Simulation summary

HSE06 hybrid DFT gives MgAlF5·2H2O (Imma) a high-frequency dielectric constant ε∞ of 1.94, a refractive index of 1.39, a birefringence of 0.034, a below-bandgap Fresnel reflectance of 0.027 and an αel of 6.79 Å³ per formula unit.